At the HSE06 level, a neutral In vacancy (VIn) (next to 3 N) in In4N2PAs (space group P3m1, trigonal) (32-atom cell, from the pure elements) (remark: doubtful: it includes the strain energy of another functional's geometry) shows a formation energy of 4.93 eV. According to SevenNet-l3i5 (machine-learned potential), a neutral Ga antisite on the Se site (GaSe) (site 1 of 2) in ordered Ga0.75Al0.25Se0.5S0.5 (space group P3m1, trigonal) (32-atom cell, from the pure elements) (remark: doubtful: it includes the strain energy of another functional's geometry) has a formation energy of 2.37 eV. At the PBEsol level, a neutral O vacancy (VO) (3-fold site) in lithium superoxide (LiO2) (space group P21/c, monoclinic) (24-atom cell, O-rich) shows a formation energy of 0.74 eV. At the PBEsol level, neutral interstitial H (H_i) in RhZn15 (space group P312, trigonal) (48-atom cell, Rh-rich) shows a formation energy of 0.61 eV. At the r2SCAN level, neutral interstitial O (O_i) in Ga5AlN3Sb3 (space group Cm, monoclinic) (36-atom cell, from the pure elements) shows a formation energy of -2.75 eV. According to rev-vdW-DF2, a neutral Sn vacancy in Pb2SnBr6 (space group R-3m) (36-atom cell, from the pure elements) (remark: doubtful: it includes the strain energy of another functional's geometry) has a formation energy of 2.23 eV. According to PBEsol, a neutral K vacancy (VK) in K2BaTa3O9 (space group P-3m1, trigonal) (30-atom cell, from the pure elements) has a formation energy of 1.79 eV. According to TM, a neutral Sc antisite on the La site (ScLa) (site 1 of 2) in La3Y2ScTe6 (space group C2/m, monoclinic) (36-atom cell, from the pure elements) (remark: doubtful: it includes the strain energy of another functional's geometry) has a formation energy of 1.56 eV.